Calculated properties

Compound	Space group	System	Functional	Remark	Isotropic ²⁷Al HFCC [MHz]	²⁷Al anisotropic hyperfine constant b (A∥ = a + 2b) [MHz]
θ-Al2O3	C2/m	Mg on Al's site next to a vacancy of Al, charge -1, spin 3/2, on the Al site with 4 O at a mean 1.77 Å and the Al site with 6 O at a mean 1.93 Å, about Cs symmetry, nucleus: Al with 6 O at 1.80 to 1.99 Å, part of the defect, 6.25 Å from the atom with the most spin	PBEsol on HSE06 geometries	the ground state is unsure; the isotropic part lacks core polarization	-5.29	0.23
wurtzite aluminium nitride	-	substitutional Sb impurity at the N site, charge -1, spin 1/2, about Cs symmetry, nucleus: Al with 4 N at 1.90 to 1.94 Å, 3.24 Å from the atom with the most spin	r²SCAN on HSE06 geometries	the isotropic part lacks core polarization	42.1	1.13